DFT results

Calculations on solid Cr(C13H14)(CO)3 (C13H14 has SMILES C=CCC1=C(C)Cc2ccccc21) (molecular crystal, space group P21/c, 4 formula units per primitive cell) with PBE0-D4//rev-vdW-DF2 (remark: the same calculation in rev-vdW-DF2 missed its lab check on differences between like compounds) yield a static sublimation energy (no vibrations) of 118.4 kJ/mol, a sublimation enthalpy at 298 K (estimated as the static energy minus 2RT) of 113.4 kJ/mol and a D4 dispersion part of the static sublimation energy of 112.2 kJ/mol.

Calculations on the recoil ejection of GeCl from the surface of pristine Ge(100) in the p(2×2) buckled-dimer reconstruction after an uptake of 6.3 Cl atoms nm⁻² (kick along the outward normal to the group GeCl as a whole, which has 3 Ge-Ge bonds to the surface and whose Ge lies 2.03 Å below the highest atom, 1.28 nm² cell at 0 K, one trajectory after a recoil of 6.591 eV) with r²SCAN molecular dynamics yield a rise of the GeCl (at 15.8 fs) of 0.53 Å, a rise of the GeCl (at 32.64 fs) of 1.03 Å, a rise of the GeCl (at 51.77 fs) of 1.50 Å, a rise of the GeCl (at 78.95 fs) of 2.08 Å, a rise of the GeCl (at 105.03 fs) of 2.57 Å and a rise of the GeCl (at 131.23 fs) of 3.02 Å.

With r²SCAN+rVV10, we obtain for GaMe3 adsorbed on Pt(111), with a quarter layer of O in fcc hollows (2×2) (coverage 0.94 per nm², intact) (remark: at best metastable, as a reacted form is lower in r2SCAN+rVV10) a deformation energy of the surface of 0.06 eV, a deformation energy of the adsorbate of 0.15 eV, an interaction energy of the deformed adsorbate and surface of -1.26 eV and a nonlocal dispersion term of the adsorption energy of -0.52 eV.

Calculations on a niobium-on-aluminum substitution in InAl7N8 in Cm (an ordered alloy, on the 4b site with 4 N neighbours at a mean 1.90 Å, with the pure elements as reservoirs) with rev-vdW-DF2 with HSE06 band edges (remark: not checked against measurements) yield a formation energy with Fermi level in mid gap of 2.24 eV and a most stable charge with Fermi level in mid gap of 2 e.

With optB88-vdW//rev-vdW-DF2, we obtain for the dissociation of adsorbed Al(CH3)2Cl into adsorbed Al(CH3)Cl and CH3 on the Al/Ni-terminated NiAl(110) surface already bearing 7.5 CH3 per nm² (0.94 nm² cell) (remark: the same calculation in rev-vdW-DF2 missed its lab check on clean surfaces' barriers; the layer has a lower arrangement that the search missed; the barrier may be far too high, as the path may not begin at the reactant's lowest pose; the saddle has no imaginary mode on a rigid slab; the layer rearranges into a higher form than its reference, and a lower one may exist) an energy of the transition state relative to the gas-phase reactant of 0.54 eV.

Calculations on a Co atom (bonded to 7 C, and to Zr of the surface) of intact adsorbed CoCp(CO)2 on clean m-ZrO2(-111) (coverage 0.75 per nm²) with r²SCAN on r²SCAN+rVV10 geometries yield a Bader charge of Co (ground state) of 0.51 e.

Calculations on the reaction Rh(cod)(Cp)* → Rh(cyclo[CCHCHCHCH])(cod)* + H* on Rh(211) precovered with 1.1 (Cp) per nm² (1.78 nm² cell, cod: 1,5-cyclooctadiene) with harmonic transition-state theory on optB88-vdW//rev-vdW-DF2 (remark: the same calculation in rev-vdW-DF2 missed its lab check on clean surfaces' barriers; may be too fast, as any rise to the separated fragments isn't counted) yield a log10 of the reaction probability per collision from the gas (300 °C, if the layer doesn't block it) of 0.0.

With RPBE//rev-vdW-DF2, we obtain for the surface reaction HCHO_ads → CH2_ads + O_ads on Mo(110) with 1.7 × 10¹⁴ cm⁻² of preadsorbed C6H6 (1.75 nm² cell) (remark: any barrier to entering the layer is left out) an energy of the transition state relative to the gas-phase reactant of -0.90 eV.

With r²SCAN, we obtain for a free-standing 0.69 nm thick (100) film of NbAs in I41md (4 atomic layers, 300 K, current along [010], by projection on atomic spheres) (remark: magnetic here, unlike the bulk, perhaps spuriously; functionals differ widely on its moments; another spin state competes) a share of the ballistic conductance (layer 1 from the top, Nb/As) of 29.2 % and a share of the ballistic conductance (layer 2 from the top, Nb/As) of 20.8 %.

Calculations on the band of the antisymmetric deformation of CH3 bonded to C (2 modes per cell) at the reacting site before the step O-Ru(EtCp)* + N2H4 → O-Ru(NHNH2)* + EtCpH (earlier: Ru(EtCp)(dmpd) binds at O-H and loses dmpd as Hdmpd; dmpd = 2,4-dimethylpentadienyl) on alpha-cristobalite SiO2 (101) surface carrying 4.9 × 10¹⁴ single silanols/cm² (1.6 nm² cell) with GGA-PBEsol (remark: not checked against measurements; another conformer than in r2SCAN+rVV10) yield an infrared intensity (per cell, field normal to the surface) of 6.0 km/mol.

Calculations on a shorted capacitor of wurtzite Al0.67Sc0.33N (0001) on Pt(111) and under W(110) (8 cation planes thick, ordered alloy with zigzag chains of the rarer cation, fcc Pt and bcc W strained to fit the film, abrupt single-domain model) with r²SCAN+rVV10 (remark: not checked against measurements; an electrode reconstructed; such voltages were far off in lab checks, mostly with the wrong sign) yield a built-in voltage (top electron barrier minus bottom, at zero displacement field) of -0.76 V.

Calculations on a tantalum-on-germanium substitution in tetragonal germanium dioxide (net spin 0 μB at charge +1 and 1 μB at charge 0) with r²SCAN + one-dimensional multiphonon theory with HSE06 coupling (remark: one charge would lose its carrier to a band; other routes probably dominate; such values missed their lab check badly, and real capture can be far faster) yield a direct multiphonon capture cross-section at 300 K (electron capture at charge +1) of 2.2e-20 cm².